{"formula": "ordered Cs1.5Rb0.5Cd2OSe2", "sg": "P1", "xc": "r²SCAN", "hole eff. mass (directional harmonic avg.) [mₑ]": 0.738, "E_mix (ref. Cs2Cd2OSe2 and Rb2Cd2OSe2, both C2/m) [meV per atom]": 2.307}
{"formula": "ordered Cd0.2Zn0.8O", "sg": "I-4", "xc": "r2SCAN+D4", "hole eff. mass (directional harmonic avg.) [mₑ]": 0.412}
{"formula": "CsPbTlBr6", "sg": "P312", "xc": "r²SCAN", "remark": "doubtful", "hole eff. mass (directional harmonic avg.) [mₑ]": 9.091}
{"formula": "Rb2CaZn2S4", "sg": "C2/m", "xc": "TASK", "remark": "doubtful", "hole eff. mass (directional harmonic avg.) [mₑ]": 1.163}